DFT results

* NiMnLi4N2 (Pmma): r2SCAN meta-GGA magnetic moment 0.0 μB per atom
* VMnSb (P4/nmm): r2SCAN meta-GGA magnetic moment 0.0 μB per atom
* Hf2SrO4F2 (C2/c): r2SCAN+rVV10 magnetic moment 0.0 μB per atom
* Ag3P2O7 (Cmm2): r2SCAN meta-GGA magnetic moment 0.0 μB per atom
* WLiSe2 (P-1): r2SCAN meta-GGA magnetic moment 0.0 μB per atom
* Na2SiSe3 (Ama2): r2SCAN meta-GGA magnetic moment 0.0 μB per atom
* clinocervantite (antimony tetroxide): r2SCANh magnetic moment 0.0 μB per atom
* Cs2Si2S5 (P21/m): HSEsol magnetic moment 0.0 μB per atom
* ZnPd3BaSi4 (Cmcm): r2SCAN+rVV10 magnetic moment 0.0 μB per atom
* Li2UF7 (R3m): r2SCAN meta-GGA (remark: the magnetic order is undecided) magnetic moment 0.1 μB per atom
* C15 Laves phase Ir2Ce: DFT (PBE) magnetic moment 0.0 μB per atom
* Zn3Li2O4 (P-4m2): DFT (PBEsol) magnetic moment 0.0 μB per atom
* Mn4CsAsS3 (I4mm): r2SCAN meta-GGA magnetic moment 0.0 μB per atom
* Ba2OTe (P4/nmm): HSEsol magnetic moment 0.0 μB per atom
* cubic RbPbBr3 (Pm-3m): r2SCAN meta-GGA magnetic moment 0.0 μB per atom
* CoTeS8 (P1): DFT (PBE) magnetic moment 0.0 μB per atom
* GaSiTe (R-3m): r2SCAN+D4 magnetic moment 0.0 μB per atom
* BeNi3FeSi3 (R3): DFT (PBE) magnetic moment 0.0 μB per atom
* Ni7Sc3Si5 (Fmm2): r2SCAN meta-GGA magnetic moment 0.0 μB per atom
* KSn2Te3 (P-3m1): r2SCAN meta-GGA magnetic moment 0.0 μB per atom
* iron tetrapolyvanadate (Fe2V4O13) (P-1): DFT (PBEsol) magnetic moment 0.0 μB per atom
* MgCsSbAs (I4/mmm): r2SCAN+rVV10 magnetic moment 0.0 μB per atom
* Pd4K3F12 (P4/mmm): r2SCAN meta-GGA magnetic moment 0.0 μB per atom
* SrCrB2O6 (R-3): r2SCAN+rVV10 (remark: the magnetic order is undecided) magnetic moment 0.2 μB per atom
* sulvanite VCu3S4: r2SCAN meta-GGA magnetic moment 0.0 μB per atom
* NaLa2CuTe6 (P4/nmm): r2SCAN meta-GGA magnetic moment 0.0 μB per atom
* Ga2Co6Se7S2 (P31m): r2SCAN meta-GGA magnetic moment 0.0 μB per atom
* CrLiSiO4 (Imma): r2SCAN+U magnetic moment 0.0 μB per atom
* half-Heusler PdTbSb: DFT (PBE) (remark: 4f moments left out) magnetic moment 0.0 μB per atom
* Ni2PrBaO6 (R-3): r2SCAN meta-GGA (remark: 4f moments left out; the magnetic order is undecided) magnetic moment 0.1 μB per atom
* GaFeSr2O5 (Ima2): r2SCAN+U magnetic moment 0.0 μB per atom
* Na2KCl7 (I4/mmm): r2SCAN+rVV10 magnetic moment 0.0 μB per atom